When Ta9VO25 (I-4, #82) is calculated with DFT-r2SCAN, the effective mass of electrons is 2.70 m_0.
We ran DFT-HSE06 on MnO(SO4) (C2/c) and found that its calculated E_gap is 2.16 eV.
We ran r2SCAN+rVV10 on LiPtBr4 (P21/c, #14) and found that its closest Pt–Br contact distance is 2.48 angstrom and its closest Li–Br contact distance is 2.66 angstrom.
We ran DFT-HSE06 on Fr2LaInBr6 (Fm-3m) and found that its calculated smallest valence-to-conduction band separation at the same k-point is 3.37 eV, its bandgap calculated with spin–orbit coupling (SOC) is 3.30 eV and its calculated min. direct gap (incl. SOC) is 3.33 eV.